aluminium antimonide (AlSb), Sn_Sb defect by DD-RSH-CAM (remark: may be too deep; a lower state may be missing; this method missed its lab check on levels) → zero-phonon line (ZPL) for electron capture at q = 0 1.50 eV, relaxation energy for electron capture in charge state 0 0.17 eV, average phonon energy ⟨ħω⟩ for electron trapping at a defect of charge 0 35 meV, lower bound on the HR factor for electron capture at charge 0 4.8, classical nonradiative multiphonon (NMP) barrier for electron capture in charge state 0 2.66 eV, peak photon energy emitted if electron capture by the 0 charge state is radiative 1.34 eV
process HF + Si(OH)(NHSiH3)3 → SiH3(NH2) + SiF(OH)(NHSiH3)2 in the aqueous phase, undissociated molecules at 1 mol/L in pure water, no explicit solvent by r2SCAN-D4/SMD//B3LYP-D4 (remark: checked against only a few measurements; the continuum hydrates HF too weakly) → ΔG of reaction (25 °C) -79.8 kJ/mol